formula, space group, system, functional, remark, energy of substitution [eV]
ZrIrAs, P31m, "Ge substituting for As (next to 3 Ir and 6 Zr), 1 in 9", MS-B86bl, doubtful: it includes the strain energy of another functional's geometry, -0.1
BaGaBO3F2, P6_3/m, "Cd_Ga, substituted fraction x = 1/6", OFR2, doubtful: it includes the strain energy of another functional's geometry, 4.4
stannite-type Cu2HgSiTe4, -, "Sb_Te, substituted fraction x = 1/16", MS0, doubtful: it includes the strain energy of another functional's geometry, 0.7
BaYSe2F, P4/mmm, "Sr_Y, substituted fraction x = 1/8", PET-OMAD-S (machine-learned potential), -, 1.5
zirconium monogermanide, Pnma, "Si_Ge, substituted fraction x = 1/16", PBEsol, -, -0.2
Ti3Pd, Pm-3n, "vanadium atom occupying a Ti lattice site, substituted fraction x = 1/24", r2SCAN, -, 0.2
Ca2AgSi3, Fmmm, "Pt_Ag, substituted fraction x = 1/4", LAK, doubtful: it includes the strain energy of another functional's geometry, -2.4
Na2YBiTe4, P2/m, "Mg substituting for Bi, 1 in 4", r2SCAN, -, -0.5